Simulation summary

TlSbPBr (R3m, no. 160), (11-20) facet, thickness t = 7.9 Å by DFT (PBE) -> γ_surf 0.1 J m⁻²
PdNiSi2 (P21/m), Pt substituting for Pd, 1 in 8 by DFT (PBE) -> a-axis length 5.419 Å, unit-cell parameter b 3.412 Å, unit-cell parameter c 5.932 Å, mean distance between the dopant and its 10 nearest neighbours 2.642 Å, volume change per atom 0.134 %
B8N4As3P (R3m) by SevenNet-0 (machine-learned potential) (remark: doubtful: it relaxed to a cell whose proportions differ from the given one's by over 8%) -> bulk modulus 268 GPa
gallium antimonide (GaSb), thin film exposing the (110) face, around 9 Å in thickness by DFT (PBE) -> ionisation energy 4.3 eV
PbCdSeTe (R3m, no. 160) by DFT (LDA) -> ΔH_f -0.4 eV/atom
SnGe2Si7C2 (Cm, no. 8) by PET-OMat-S (machine-learned potential) (remark: doubtful: the cell and its end members may not have kept one structure) -> Ge3Si7C2–Sn3Si7C2 mixing energy (Cm endmembers as reference) 12.48 meV atom⁻¹
CoNi3Si8 (Pmmm, no. 47) by DFT (PBEsol) -> N(E) within ~0.4 eV of E_F 0.197 states/eV per atom
RhCo4Ni2 (R3m, no. 160), (11-20) facet, thickness t = 6.4 Å by DFT (PBE) -> γ_surf 2.2 J m⁻²